| Compound | Space group | Case | Theory | Remark | Result |
|---|---|---|---|---|---|
| SnGeSi4O12 | C2 | - | MACE-MPA-0 (machine-learned potential) | - | V/N 14.3 Å³/atom |
| PtNiSi2 | Pmc21, no. 26 | (010) slab, 17.6 Å thick layer | MACE-MPA-0 (machine-learned potential) | - | specific surface energy 1.78 J m⁻² |
| CdZn | - | (11-20) surface slab, ~9 Å thick, outermost Cd replaced by Mg | PBE | - | mean nearest-neighbour distance 2.718 Å; out-of-plane distance between the outermost atoms 7.656 Å; minimum distance d_min from a substitution site to any atom in the rest of the slab 2.858 Å |
| GeSb2Te4 | R3m | sheet, 1 layer | PET-MAD-S 1.6 (machine-learned potential) | doubtful: it includes the strain energy of another functional's geometry | formation energy -0.09 eV/atom |